bare monoclinic ZrO2(-111), ordered monolayer of the phosphonic acid C11H23O3P (R-PO(OH)2 → RPO3H* + H*, R = undec-10-enyl, H* on a surface anion), 2.25 molecules per nm², 1 per cell
functional: optB88-vdW on rev-vdW-DF2 geometries
remark: not checked against measurements; protons moved, so the layer isn't quite the equation's product
monolayer formation energy per molecule from the uncoated substrate and the vapor (negative values favorable): -4.51 eV

tetragonal SrTiO3, aluminum-hydrogen pair (Al_Ti–H_i), charge +1, spin 1/2, about C1 symmetry, nucleus: Sr with 1 H at 2.44 Å and 11 O at 2.54 to 2.87 Å, 2.85 Å from the atom with the most spin
functional: hybrid DFT (HSE06)
remark: some of the distortion may be the host's own; the isotropic part lacks core polarization
isotropic HFC of ⁸⁷Sr: 4.97 MHz
axial hyperfine constant b(⁸⁷Sr) (with A∥ = a + 2b): 0.38 MHz

α-cristobalite SiO2(101) surface with 4.9 single silanol groups per nm², band of the symmetric Hf-N stretch of N bonded to two C and Hf (mixed with the rock of CH3 bonded to N; symmetric N-C stretch of CH3 bonded to N; one mode per cell) at the reacting site after the step Zn-O-H* + Hf(NMe2)4 → Zn-O-Hf(NMe2)3* + HNMe2 (earlier: ZnMe2 binds at O-H and loses Me as CH4, then H2O replaces the grafted group's Me with OH, releasing CH4), 1.6 nm² supercell
functional: DFT (PBEsol)
remark: such values missed their lab check in r2SCAN+rVV10; the product may have lower forms
harmonic vibrational frequency: 520 1/cm

H–Si(100)(2×1) with one Si–H bond per dimer atom, band of the symmetric C-H stretch of CH3 bonded to O (one mode per cell) at the reacting site after the step Si-H* + Hf(MeCp)2Me(OMe) → Si-Hf(MeCp)2(OMe)* + CH4, 1.2 nm² supercell
functional: rev-vdW-DF2
remark: the product may have lower forms
average bond length for the stretching mode: 1.108 Å

diamond(111), with one H on each top C atom, etch step (*C)3CH + H(g) → (*C)2CH2 + *C• (H• breaking the C-C back bond), 0.88 nm² cell
functional: rev-vdW-DF2//r2SCAN+rVV10
remark: r2SCAN+rVV10 missed its lab check on barriers; a lower path may exist; semilocal DFT tends to lower or remove radicals' barriers
reaction barrier measured from the adsorbed initial state: 2.07 eV
saddle-point energy relative to the separated-reactant asymptote: 1.93 eV
E_a (reverse): 0.41 eV
effective barrier (largest energy rise from an earlier to a later state along the pathway): 2.07 eV

a single Pt adatom on Ir(111) under 1.5% of biaxial compression
functional: RPBE
remark: the same calculation in r2SCAN+rVV10 missed its lab check on metal adatoms
adsorption energy relative to the free atom (negative = bound): -4.193 eV

HfO2 in Pca21, No. 29, fluorine-fluorine pair (F_O–F_O), charge -1, spin 1/2, on the O site with 3 Hf at a mean 2.10 Å and the O site with 4 Hf at a mean 2.18 Å, about C1 symmetry, nucleus: F with 3 Hf at 2.19 to 2.35 Å, 1 F at 2.24 Å and 3 O at 2.40 to 2.47 Å, part of the defect, 5.13 Å from the atom with the most spin
functional: DD-PBE0 on HSE06 geometries
remark: this charge is never the stable one; the electron may be partly the host's own
¹⁹F isotropic hyperfine interaction A_iso: -0.36 MHz
axial component b of the fluorine-19 hyperfine interaction (A∥ = a_iso + 2b): -0.73 MHz
site spin magnetisation (Voronoi-cell integration): 0.001 electrons

substitutional Nb on the W site in amorphous Ta40W35Si25, mean across local environments, one per site
functional: DFT (r2SCAN)
remark: not checked against measurements; a learned potential made the glass; only 2 sites gave a value; sites were chosen for an easy hop of the host's atom
E_b(solute–V_W), neighbouring pair, positive for attraction: 0.01 eV
jump barrier into an adjacent tungsten vacancy: 1.19 eV
E_a(vacancy hop) − E_a(W self-hop), from barrier difference minus vacancy binding: -0.37 eV

CH2 on Ru(0001) with 11.8 preadsorbed F atoms per nm², 1.02 nm² surface supercell
functional: rev-vdW-DF2
net atoms-in-molecules (AIM) charge of the adsorbate: -0.22 e
work function change upon adsorption, ΔΦ: 0.02 eV
wavenumber of the stiffest harmonic adsorbate mode: 2938 1/cm

clean AlN(10-10) surface, ordered monolayer of the thiol C6HF5S (R-SH → RS* + H*, R = pentafluorophenyl, H* on a surface anion), 2.59 × 10¹⁴ molecules/cm², 2 per cell
functional: r2SCAN+rVV10 on rev-vdW-DF2 geometries
remark: this kind of calculation missed its lab check; such changes were mostly too negative
vacuum level shift ΔE_vac on coating, excluding band bending: 0.48 eV

the reaction SiH4* → SiH3* + H* on Si-terminated NbSi2(10-12) precovered with 7.8 CH3 per nm², 1.53 nm² cell
functional: rev-vdW-DF2
remark: this method missed its lab check on clean surfaces' barriers; the surface itself rearranges; the layer rearranges into a higher form than its reference, and a lower one may exist; may include a further rebuilding of the surface; any barrier to entering the layer is left out
transition-state level on the energy profile, with the gas-phase reactant as zero: -0.22 eV

S on N's site with added H near the interface of SiO2 on the polar faces of GaN, SiO2/GaN interface 1, gallium-polar (0001) orientation of the GaN, 3.9 Å into the GaN
functional: HISS
remark: one site in one model; not checked against measurements
hydrogen binding energy (positive when bound, relative to the free atom) for a charge-conserving reaction at q = +1: -0.54 eV
energy released on binding a free H atom when E_F lies at the top of the GaN valence band: 3.24 eV
E_b vs. free H atom (E_F = E_v + E_g/2 in GaN, > 0 if bound): 1.22 eV
E_b vs. free H atom (E_F = E_c of GaN, > 0 if bound): 0.82 eV

CoAl in Pm-3m, No. 221, free-standing [110] NW (diameter 1.74 nm), longitudinal transport at 300 K, one 84-atom Al42Co42 unit per period
functional: RPBE on rescaled PBEsol geometries
remark: not checked against measurements
ballistic conductance for a Fermi level shift of -0.2 eV: 10.8 G₀
ballistic conductance for a Fermi level shift of -0.1 eV: 11.2 G₀
ballistic conductance for a Fermi level shift of +0.1 eV: 9.24 G₀
ballistic conductance for a Fermi level shift of +0.2 eV: 10.9 G₀

amorphous In-Ga-Zn oxide (In:Ga:Zn = 2:1:3), In atom (bonded to 5 O and 1 H; to 6 O without the defect; 2.03 Å from the defect) at an O vacancy holding one H (charge +1; as H on metal; the missing O was bonded to 2 In and 1 Ga; nearest metals In at 2.1 Å, In at 2.3 Å, Ga at 2.7 Å, Zn at 3.0 Å and Ga at 3.2 Å)
functional: DFT (r2SCAN)
remark: not checked against measurements; a learned potential made the glass; includes a lasting rearrangement of the glass; without the cell's charged background, about 0.2 eV higher per unit of positive charge; with the core hole its sign may differ
initial-state In 1s core-level binding energy shift relative to the In average in the defect-free film: 0.22 eV
defect-induced initial-state shift in the In 1s binding energy of the same atom: 0.29 eV

amorphous phase of Al2SiO5, reaction Al-O + HBr → Al-Br + H-O of one molecule with one Al-O bond, at one 2.09 Å bond picked for a low transition state, with the attacked Al bonded to 5 O, and the leaving O to 1 Si and 2 Al at angles of 92° and 132° to the bond, at the transition state
functional: r2SCAN+rVV10
remark: a learned potential made the glass
magnitude of the imaginary frequency with all other glass atoms fixed: 294 1/cm
distance between the attacked Al and the leaving O: 2.63 Å
Al–Br distance (attacked atom to the molecule's Br): 2.55 Å
separation of the migrating hydrogen from the molecule-derived bromine: 1.57 Å
r(leaving O···transferred H): 1.50 Å

the reaction MoI4* + Si* → MoI3* + SiI* on Si-terminated Mo3Si(110) precovered with 8.9 Si per nm², 1.35 nm² cell
functional: harmonic transition-state theory on optB88-vdW//rev-vdW-DF2
remark: the same calculation in rev-vdW-DF2 missed its lab check on clean surfaces' barriers; may be too fast, as any rise to the separated fragments isn't counted
log10(k_f/s⁻¹) at 200 °C, per site at unit coverages: 7.4
log10(k_f/s⁻¹) at 300 °C, per site at unit coverages: 8.3
log10(k_f/s⁻¹) at 400 °C, per site at unit coverages: 9.0